Calculated properties

| crystal | space group | system | method | remark | smallest-magnitude principal value of the ⁸⁷Sr hyperfine tensor [MHz] | ⁸⁷Sr hyperfine principal value A2 (ordered by magnitude) [MHz] | ⁸⁷Sr A-tensor principal value A3 (ordered by increasing magnitude) [MHz] |
|---|---|---|---|---|---|---|---|
| monoclinic ZrO2 | P21/c | Si on Zr's site next to Sr on Zr's site, charge -1, spin 1/2, about C1 symmetry, nucleus: Sr with 8 O at 2.27 to 3.05 Å, part of the defect, 4.59 Å from the atom with the most spin | HSE06 | this charge is never the stable one; the isotropic part lacks core polarization | -1.62 | -1.64 | -5.72 |